Simulation summary

α-perfluoromethane(110) surface in C2/c, No. 15 / r2SCAN+rVV10 / E_surf 0.09 J/m²
BaAgIn₆(101) surface in P4/mmm, No. 123 / r2SCAN / E_surf 0.68 J/m²
Fe₂CrAl(110) surface in F-43m, No. 216 / r2SCAN / E_surf 2.06 J/m²
RbPb₂Sn₂(213) surface in I4/mmm, No. 139 / r2SCAN+rVV10 (remark: perhaps lowered by a distortion) / E_surf 0.40 J/m²